Computed values

compound	space group	functional	remark	result
Sr₃Al₂Ge₂	Immm, no. 71	HSE06 with spin–orbit coupling	-	Sc (undoped, 300 K) -10 μV K⁻¹; Sc (undoped, 600 K) -23 μV K⁻¹; Sc (undoped, 900 K) -39 μV K⁻¹
Ni₃Ga₇	Im3̄m, no. 229	r2SCAN with spin–orbit coupling	The undoped crystal's own electrons and holes change the coefficient by 10 μV/K or more up to 10²¹ per cm³ at 300 K, up to 10²¹ at 600 K and up to 10²¹ at 900 K, and the second set's often at heavier doping and lower temperature too. Those values, of which some even have their sign reversed, hang on the overlap, and on giving electrons and holes the same relaxation time. HSE06 gives these bands no gap	thermoelectric power of the undoped crystal at 300 K -4 μV K⁻¹; thermoelectric power of the undoped crystal at 600 K -7 μV K⁻¹; thermoelectric power of the undoped crystal at 900 K -10 μV K⁻¹
La₃SnO₆	Cmc2₁, no. 36	r2SCAN with spin–orbit coupling	The undoped crystal's own electrons and holes change the coefficient by 10 μV/K or more up to 10²⁰ per cm³ at 300 K, up to 10²⁰ at 600 K and up to 10²¹ at 900 K, and the second set's often at heavier doping and lower temperature too. Those values, of which some even have their sign reversed, hang on the gap, and on giving electrons and holes the same relaxation time. r2SCAN can close a real gap. HSE06 gives these bands no gap	intrinsic Saa(300 K) -2 μV K⁻¹; intrinsic Saa(600 K) -2 μV K⁻¹; intrinsic Saa(900 K) -3 μV K⁻¹; Seebeck coefficient along b at zero doping and T = 300 K -1 μV K⁻¹; Seebeck coefficient along b at zero doping and T = 600 K -1 μV K⁻¹; Seebeck coefficient along b at zero doping and T = 900 K -2 μV K⁻¹
NaCu₃Te₂	R3̄m, no. 166	HSE06 with spin–orbit coupling	-	thermoelectric power of the undoped crystal at 600 K -367 μV K⁻¹; thermoelectric power of the undoped crystal at 900 K -296 μV K⁻¹
ordered Mg₀.₂₅Hg₀.₇₅Te	I4̄2m, no. 121	HSE06 with spin–orbit coupling	-	thermoelectric power of the undoped crystal at 300 K -694 μV K⁻¹; thermoelectric power of the undoped crystal at 600 K -335 μV K⁻¹; thermoelectric power of the undoped crystal at 900 K -218 μV K⁻¹
Y₆PdBr₁₀	P1̄, no. 2	r2SCAN with spin–orbit coupling	The undoped crystal's own electrons and holes change the coefficient by 10 μV/K or more up to 10¹⁹ per cm³ at 600 K and up to 10²⁰ at 900 K, and the second set's often at heavier doping and lower temperature too. Those values, of which some even have their sign reversed, hang on the gap, and on giving electrons and holes the same relaxation time. r2SCAN usually makes a gap too narrow. HSE06 gives these bands a gap of 0.72 eV	Seebeck coefficient S of the undoped material in its most conductive direction at 300 K -393 μV K⁻¹; Seebeck coefficient S of the undoped material in its most conductive direction at 600 K -228 μV K⁻¹; Seebeck coefficient S of the undoped material in its most conductive direction at 900 K -225 μV K⁻¹; Seebeck coefficient α without doping (second most conductive axis, T = 300 K) -148 μV K⁻¹; Seebeck coefficient α without doping (second most conductive axis, T = 600 K) -221 μV K⁻¹; Seebeck coefficient α without doping (second most conductive axis, T = 900 K) -210 μV K⁻¹
Rb₆AlSb₃	P2₁/m, no. 11	r2SCAN with spin–orbit coupling	The undoped crystal's own electrons and holes change the coefficient by 10 μV/K or more up to 10¹⁸ per cm³ at 600 K and up to 10¹⁹ at 900 K, and the second set's often at heavier doping and lower temperature too. Those values, of which some even have their sign reversed, hang on the gap, and on giving electrons and holes the same relaxation time. r2SCAN usually makes a gap too narrow. HSE06 gives these bands a gap of 0.89 eV	thermoelectric power of the undoped crystal at 600 K -534 μV K⁻¹; thermoelectric power of the undoped crystal at 900 K -401 μV K⁻¹
Pd3Bi2S2	C2/m	r2SCAN with spin–orbit coupling	The undoped crystal's own electrons and holes change the coefficient by 10 μV/K or more up to 10²¹ per cm³ at 300 K, up to 10²¹ at 600 K and up to 10²¹ at 900 K, and the second set's often at heavier doping and lower temperature too. Those values, of which some even have their sign reversed, hang on the overlap, and on giving electrons and holes the same relaxation time. r2SCAN can close a real gap. HSE06 gives these bands no gap	Seebeck coeff. (intrinsic, 3rd most conductive direction, 300 K) -5 μV K⁻¹; Seebeck coeff. (intrinsic, 3rd most conductive direction, 600 K) -8 μV K⁻¹; Seebeck coeff. (intrinsic, 3rd most conductive direction, 900 K) -9 μV K⁻¹
AgCuTiTe₃	C2/m, no. 12	HSE06 with spin–orbit coupling	-	thermoelectric power of the undoped crystal at 300 K 268 μV K⁻¹; thermoelectric power of the undoped crystal at 600 K 96 μV K⁻¹; thermoelectric power of the undoped crystal at 900 K 62 μV K⁻¹
hexagonal antiperovskite Ba₃SbN	P6₃/mmc, no. 194	r2SCAN with spin–orbit coupling	The undoped crystal's own electrons and holes change the coefficient by 10 μV/K or more up to 10¹⁸ per cm³ at 900 K, and the second set's often at heavier doping and lower temperature too. Those values hang on the gap, and on giving electrons and holes the same relaxation time. r2SCAN usually makes a gap too narrow. HSE06 gives these bands a gap of 1.30 eV	intrinsic Saa(600 K) -175 μV K⁻¹; intrinsic Saa(900 K) -141 μV K⁻¹; Sc (undoped, 600 K) 611 μV K⁻¹; Sc (undoped, 900 K) 318 μV K⁻¹
CdSiAsP	Cc, no. 9	r2SCAN with spin–orbit coupling	-	thermoelectric power of the undoped crystal at 900 K -221 μV K⁻¹
Cu₂HgSnS₄	I4̄2m, no. 121	HSE06 with spin–orbit coupling	-	intrinsic Saa(600 K) -387 μV K⁻¹; intrinsic Saa(900 K) -240 μV K⁻¹; Sc (undoped, 600 K) -421 μV K⁻¹; Sc (undoped, 900 K) -272 μV K⁻¹
Ca₃GaAs₃	Pnma, no. 62	r2SCAN with spin–orbit coupling	The undoped crystal's own electrons and holes change the coefficient by 10 μV/K or more up to 10¹⁹ per cm³ at 900 K, and the second set's often at heavier doping and lower temperature too. Those values hang on the gap, and on giving electrons and holes the same relaxation time. r2SCAN usually makes a gap too narrow. HSE06 gives these bands a gap of 0.95 eV	thermoelectric power of the undoped crystal at 600 K -230 μV K⁻¹; thermoelectric power of the undoped crystal at 900 K -219 μV K⁻¹
Ba2Bi2O7	Imma	r2SCAN with spin–orbit coupling	The undoped crystal's own electrons and holes change the coefficient by 10 μV/K or more up to 10¹⁸ per cm³ at 600 K and up to 10²⁰ at 900 K, and the second set's often at heavier doping and lower temperature too. Those values, of which some even have their sign reversed, hang on the gap, and on giving electrons and holes the same relaxation time. r2SCAN usually makes a gap too narrow. HSE06 gives these bands a gap of 1.47 eV	intrinsic Saa(600 K) -528 μV K⁻¹; intrinsic Saa(900 K) -376 μV K⁻¹; Seebeck coefficient along b at zero doping and T = 600 K -461 μV K⁻¹; Seebeck coefficient along b at zero doping and T = 900 K -337 μV K⁻¹; Sc (undoped, 600 K) -253 μV K⁻¹; Sc (undoped, 900 K) -190 μV K⁻¹
ZnSiSb2	I-42d	r2SCAN with spin–orbit coupling	The undoped crystal's own electrons and holes change the coefficient by 10 μV/K or more up to 10¹⁹ per cm³ at 900 K, and the second set's often at heavier doping and lower temperature too. Those values hang on the gap, and on giving electrons and holes the same relaxation time. r2SCAN usually makes a gap too narrow. HSE06 gives these bands a gap of 1.02 eV	thermoelectric power of the undoped crystal at 600 K -96 μV K⁻¹; thermoelectric power of the undoped crystal at 900 K -83 μV K⁻¹
AgCuZnSiTe₄	I4̄, no. 82	r2SCAN with spin–orbit coupling	The undoped crystal's own electrons and holes change the coefficient by 10 μV/K or more up to 10¹⁹ per cm³ at 600 K and up to 10¹⁹ at 900 K, and the second set's often at heavier doping and lower temperature too. Those values, of which some even have their sign reversed, hang on the gap, and on giving electrons and holes the same relaxation time. r2SCAN usually makes a gap too narrow. HSE06 gives these bands a gap of 0.79 eV	thermoelectric power of the undoped crystal at 300 K -264 μV K⁻¹; thermoelectric power of the undoped crystal at 600 K -165 μV K⁻¹; thermoelectric power of the undoped crystal at 900 K -113 μV K⁻¹
Ag₂HgSnTe₂Se₂	Fmm2, no. 42	r2SCAN with spin–orbit coupling	The undoped crystal's own electrons and holes change the coefficient by 10 μV/K or more up to 10¹⁹ per cm³ at 300 K, up to 10²⁰ at 600 K and up to 10²⁰ at 900 K, and the second set's often at heavier doping and lower temperature too. Those values, of which some even have their sign reversed, hang on the overlap, and on giving electrons and holes the same relaxation time. r2SCAN can close a real gap. HSE06 gives these bands a gap of 0.12 eV	thermoelectric power of the undoped crystal at 300 K -27 μV K⁻¹; thermoelectric power of the undoped crystal at 600 K -36 μV K⁻¹; thermoelectric power of the undoped crystal at 900 K -38 μV K⁻¹
Y3In3ZrSe8	R-3m	HSE06 with spin–orbit coupling	-	intrinsic Saa(300 K) -23 μV K⁻¹; intrinsic Saa(600 K) -16 μV K⁻¹; intrinsic Saa(900 K) -6 μV K⁻¹; Sc (undoped, 300 K) 891 μV K⁻¹; Sc (undoped, 600 K) 503 μV K⁻¹; Sc (undoped, 900 K) 372 μV K⁻¹
TiTeSe4	Imma	r2SCAN with spin–orbit coupling	The undoped crystal's own electrons and holes change the coefficient by 10 μV/K or more up to 10¹⁸ per cm³ at 300 K, up to 10¹⁹ at 600 K and up to 10²⁰ at 900 K, and the second set's often at heavier doping and lower temperature too. Those values hang on the gap, and on giving electrons and holes the same relaxation time. r2SCAN usually makes a gap too narrow. HSE06 gives these bands a gap of 0.45 eV	intrinsic Saa(300 K) -102 μV K⁻¹; intrinsic Saa(600 K) -76 μV K⁻¹; intrinsic Saa(900 K) -40 μV K⁻¹; Seebeck coefficient along b at zero doping and T = 300 K 204 μV K⁻¹; Seebeck coefficient along b at zero doping and T = 600 K 134 μV K⁻¹; Seebeck coefficient along b at zero doping and T = 900 K 146 μV K⁻¹
ZnSnP2	P-4m2	HSE06 with spin–orbit coupling	-	thermoelectric power of the undoped crystal at 600 K -474 μV K⁻¹; thermoelectric power of the undoped crystal at 900 K -281 μV K⁻¹
SrAs₃ (strontium triarsenide)	C2/m, no. 12	r2SCAN with spin–orbit coupling	The undoped crystal's own electrons and holes change the coefficient by 10 μV/K or more up to 10²⁰ per cm³ at 300 K, up to 10²⁰ at 600 K and up to 10²⁰ at 900 K, and the second set's often at heavier doping and lower temperature too. Those values, of which some even have their sign reversed, hang on the overlap, and on giving electrons and holes the same relaxation time. r2SCAN can close a real gap	thermoelectric power of the undoped crystal at 300 K 16 μV K⁻¹; thermoelectric power of the undoped crystal at 600 K 7 μV K⁻¹; thermoelectric power of the undoped crystal at 900 K -7 μV K⁻¹
Ag₆TaVS₈	P4̄m2, no. 115	HSE06 with spin–orbit coupling	-	thermoelectric power of the undoped crystal at 900 K 963 μV K⁻¹
CuGa2AsS2	I-4m2	HSE06 with spin–orbit coupling	-	thermoelectric power of the undoped crystal at 600 K -532 μV K⁻¹; thermoelectric power of the undoped crystal at 900 K -345 μV K⁻¹
Ag₄HgGe₂S₇	Cc, no. 9	HSE06 with spin–orbit coupling	-	thermoelectric power of the undoped crystal at 900 K -808 μV K⁻¹